r2SCAN+rVV10 gives the reaction SiCl4(g) + H* → SiCl3* + HCl(g) (exchange with a surface group; the two bonds swap partners) at a surface Si atom on hydrogen-covered (111) surface of silicon (in-plane supercell area of 1.15 nm²) a length of the new Si-Si bond in the product of 2.36 Å.